Calculated properties

Task: estimate the hybrid DFT (HSE06) result for ordered Mg0.5Cd0.5SnPAs (P1).
Answer: lattice parameter a 6.019 Å, b 6.019 Å, cell length c 7.226 Å, density ρ 4.579 g/cm^3, average nearest-neighbor distance 2.554 Å and minimum distance from Cd to its nearest neighbors 2.578 Å